Computed values

| crystal | system | functional | hole mass (harmonic mean over directions) [m_e] |
|---|---|---|---|
| 2H-CdI2 | 2D sheet, 2 layers | LAK | 0.597 |